When La4Co2Pd (I-42d) is calculated with DFT-r2SCAN, the net magnetic moment is 0.00 μB per atom. When NaCu2AcF8 (I422) is calculated with DFT-r2SCAN, the net magnetic moment is 0.00 μB per atom.